First-principles data

Formula & Space group & Theory & Result \\
\hline
TlOH & P21, No. 4 & r2SCAN+rVV10 & in-plane me* 0.32 m_e; density of states effective mass for electrons 0.92 m_e; 300 K effective density of conduction-band states NC 2.2e+19 cm⁻³; spacing of the two lowest CBs 0.00 eV; effective mass of holes 0.57 m_e; effective mass of holes within the layers 0.50 m_e \\
Co(OH)2 & C2/m, No. 12 & r2SCAN+U+rVV10 & in-plane me* 0.42 m_e; density of states effective mass for electrons 0.43 m_e; 300 K effective density of conduction-band states NC 7.1e+18 cm⁻³; energy separation to the next conduction band of the same spin 0.26 eV; effective mass of holes 2.0 m_e; effective mass of holes within the layers 1.3 m_e \\
Na2H2P2O6·6H2O & C2/c, No. 15 & r2SCAN+rVV10 & in-plane me* 0.74 m_e; density of states effective mass for electrons 0.83 m_e; 300 K effective density of conduction-band states NC 1.9e+19 cm⁻³; spacing of the two lowest CBs 0.48 eV; effective mass of holes 4.7 m_e; effective mass of holes within the layers 16 m_e \\
V(SO4)2Cl & C2/m & r2SCAN+rVV10 & in-plane me* 1.9 m_e; density of states effective mass for electrons 5.6 m_e; 300 K effective density of conduction-band states NC 3.3e+20 cm⁻³; energy separation to the next conduction band of the same spin 0.00 eV; energy offset to the CBM of the other spin channel 0.62 eV; effective mass of holes 7.0 m_e \\